According to PBEsol, Fe2RhCo in Cmmm, #65 (+1.5% biaxial (100) strain at constant perpendicular cell length) has a net spin moment of 2.12 μ_B/atom.

At the PBE+D3(BJ) level, VPtS2Se2 in C2/m, #12 shows a formation energy of -0.52 eV/atom.

According to PBE, Fe2CoPd in Amm2, #38 has a density of states within about 0.4 eV of the Fermi energy of 0.923 states/eV per atom, a spin polarization ratio near the Fermi energy of -63.39 % and a max. atomic spin moment m_s of 2.903 μ_B.

According to r2SCAN, 6H-GeC in P63mc (started as P63mc (form 1)) has a mass density of 5.902 g/cc, a mean nearest-neighbour distance of 1.976 Å, an a-axis lattice constant of 3.226 Å, a c of 15.85 Å and a shortest Ge–X distance (X any atom) of 1.976 Å.